Simulation summary

With DFT (PBE), we obtain for BaSrMn2O6 (P-6m2, hexagonal) (1:1 superlattice) a magnetic moment of 0.60 μB per atom.
Calculations on BaSrZnMoO6 (F-43m, cubic) (1:1 superlattice) with DFT-LDA (remark: doubtful) yield a harmonic average of the effective mass of holes over crystal directions of 0.709 m0.
Calculations on CoPt2Ni2 (R3m, rhombohedral) with DFT (PBE) yield a DOS within ~0.4 eV of E_F of 1.244 states/eV per atom, a spin polarisation of the electronic states near the Fermi level of -60.38 % and a maximum local spin moment of 1.918 μ_B.
With DFT (PBE), we obtain for CoB (Cmcm, orthorhombic) a DOS within ~0.4 eV of E_F of 0.468 states/eV per atom.
With DFT-LDA, we obtain for a sheet of HfSSe (remark: doubtful) a CBM depth below vacuum of 5.30 eV.
With DFT-LDA, we obtain for CuGaO2 (P3m1, trigonal) a formation enthalpy of -1.31 eV/atom.
With DFT (PBE), we obtain for Pd2Fe2CoPtNi2 (Pmmm, orthorhombic) (1:1 superlattice) a volumetric mass density of 11.10 g/cm3, a mean distance to the closest neighbouring atom of 2.591 Å, an a-axis lattice constant of 3.645 Å, a length of lattice vector b of 3.741 Å, a cell parameter along the c axis of 7.637 Å and an average bond length from Pt to its 12 closest atoms of 2.678 Å.
With DFT (PBE), we obtain for Sc2AlN3 (Immm, orthorhombic) a harmonic average of the effective mass of holes over crystal directions of 0.391 m0.
With DFT (PBEsol), we obtain for ThPS (P4/nmm, tetragonal) a V/N of 20.7 Å³/atom.
Measurements on ScRu3C (Pm-3m) find a = 4.031 Å (filled Cu3Au type, slightly carbon-deficient ScRu3C1-x, in equilibrium with Ru and C). With DFT (PBE), we obtain for ScRu3C (Pm-3m) a volumetric mass density of 8.832 g/cm3, a mean distance to the closest neighbouring atom of 2.207 Å, an a-axis lattice constant of 4.076 Å and an average bond length from Sc to its 12 closest atoms of 2.882 Å.
With DFT (PBEsol), we obtain for MnCo3 (Pm-3m, cubic) (remark: doubtful) a volumetric mass density of 9.673 g/cm3, a mean distance to the closest neighbouring atom of 2.414 Å, an a-axis lattice constant of 3.414 Å and an average bond length from Mn to its 12 closest atoms of 2.414 Å.
With r²SCAN+D3(BJ), we obtain for Ge4S3Se4Te (P3m1, trigonal) a V/N of 22.2 Å³/atom.